Calculated properties

1. Cd3AsI3 (space group P3m1): r2SCAN+rVV10 mean atomic volume 34.5 Å^3/atom
2. SrCuBiF (space group P4/nmm): r²SCAN mean atomic volume 21.7 Å^3/atom